Calculations on HfSeS in P21/m (temperature: 300) with Boltzmann equation in r2SCAN+rVV10 yield a Tr(κL)/3 at 300 K from DFT (r2SCAN) and the Boltzmann transport equation of 9.20 W m⁻¹ K⁻¹, a lattice thermal conductivity along the least conductive direction at 300 K (dispersion-corrected r2SCAN) of 1.94 W m⁻¹ K⁻¹, a κph anisotropy ratio (max/min, 300 K, r2SCAN-BTE) of 6.84, a r2SCAN+vdW average phonon linewidth-to-frequency ratio at 300 K of 3.3 % and a r2SCAN BTE coherent share of κ_lat at 300 K of 0.93 %.
Calculations on Na3Nb4O12 in P1 with HSE06 yield a computed minimum vertical gap between the valence and conduction bands of 1.87 eV.
Calculations on the (20-21) surface of Ni3InGa2 in P6/mmm (no spin) with r2SCAN yield an E_vac − EF of 4.49 eV.
With r2SCAN, we obtain for Sc2Rh3Au3 in P4mm a highest zone-centre vibrational wavenumber excluding the longitudinal-optical (LO) shift of 250 cm⁻¹, a lowest optical phonon frequency of 80 cm⁻¹ and an in-phase vibration frequency of Sc and its periodic replicas of 205.7 cm⁻¹.